Calculated properties

Task: estimate the DFT-r2SCAN result for Li<sub>2</sub>W<sub>2</sub>O<sub>7</sub> (space group #2) (T/K = 300).
Answer: 50% quantile of the κ<sub>L</sub>-weighted phonon frequency distribution for a 100 nm grain size 48 1/cm and 90% quantile of the κ<sub>L</sub>-weighted phonon frequency distribution for a 100 nm grain size 211 1/cm

Task: estimate the r²SCAN+U result for Ba2MnTaO6 (space group I4/mmm) (at 600 K).
Answer: upper cut-off frequency enclosing 50% of the integrated spectral thermal conductivity κ(ω) 74 1/cm and upper cut-off frequency enclosing 90% of the integrated spectral thermal conductivity κ(ω) 303 1/cm

Task: estimate the r²SCAN+rVV10 and r²SCAN result for SiH (space group #164).
Answer: mean energy of the longitudinal polar phonons 72 meV

Task: estimate the DFT-r2SCAN result for ZnSnAsP (space group #24) (T/K = 600).
Answer: cubic anharmonicity of the forces at classical thermal amplitudes as a percentage of the harmonic term 24, % of heat-carrying phonon scattering from 4ph processes 20 and percentage contribution of tunneling to thermal conductivity 1

Q: What does r²SCAN+rVV10 give for CsSr<sub>2</sub>Cl<sub>5</sub> (space group #71)?
A: The maximum phonon wavenumber is 274 1/cm, the highest zone-centre LO frequency is 274 1/cm, the first moment of the normalized phonon density of states is 127 1/cm, the Θ<sub>D</sub> from the first moment of the phonon DOS is 243 K, the widest gap in the phonon density of states is 14 1/cm and the ZPVE is 23.6 meV/atom.

Task: estimate the r²SCAN and HSE06 result for Er<sub>2</sub>CuGe<sub>4</sub>O<sub>12</sub> (space group #2).
Answer: position of the strongest infrared absorption band 761 1/cm, intensity of the strongest IR band 2051 km/mol, total infrared absorption intensity 11980 km/mol and highest polar LO phonon frequency 910 1/cm

Task: estimate the DFT-r2SCAN result for Ti<sub>2</sub>Si (space group #140).
Answer: energy below which phonons contribute half of the electrical resistivity at 77 K 23 meV

Q: What does r²SCAN+rVV10 give for AgCdInS3 (space group Cm)?
A: The % change in a per 1% change in cell volume is 0.30, the percent change in lattice parameter b per 1% change in volume is 0.36 and the axial strain ε<sub>c</sub> (%) at a volume strain of 1% is 0.33.

Task: estimate the r²SCAN+rVV10 result for NbS<sub>2</sub>Br<sub>2</sub> (space group #12) (T/K = 300).
Answer: upper cut-off frequency enclosing 50% of the integrated spectral thermal conductivity κ(ω) 40 1/cm and upper cut-off frequency enclosing 90% of the integrated spectral thermal conductivity κ(ω) 99 1/cm

Q: What does DFT-HSE06 give for hole-type charge carriers in RbDyS<sub>2</sub> (space group #166)?
A: The thermoelectric power (TEP) at room temperature with doping of 1e+18 per cubic centimetre is 563 μV K⁻¹, the thermoelectric power (TEP) at room temperature with doping of 1e+19 per cubic centimetre is 366 μV K⁻¹, the thermoelectric power (TEP) at room temperature with doping of 1e+20 per cubic centimetre is 182 μV K⁻¹ and the thermoelectric power (TEP) at room temperature with doping of 1e+21 per cubic centimetre is 42 μV K⁻¹.

Q: What does DFT-r2SCAN give for chalcopyrite-type CuPN<sub>2</sub>?
A: The position of the strongest infrared absorption band is 978 1/cm, the intensity of the strongest IR band is 1426 km/mol, the total infrared absorption intensity is 4690 km/mol and the highest polar LO phonon frequency is 1113 1/cm.

Task: estimate the DFT-r2SCAN result for AgSO<sub>3</sub>F (space group #4).
Answer: maximum longitudinal piezoelectric coefficient e<sub>33</sub>* 0.11 C m⁻², magnitude of the hydrostatic piezoelectric strain constant 1.2 pC/N, longitudinal g<sub>max</sub> 195 mV m/N, max. thickness-mode k² 0.8 %, highest transverse thin-film piezoelectric coefficient e<sub>31</sub>,f 0.23 C m⁻² and highest piezoelectric harvester figure of merit 0.93 GPa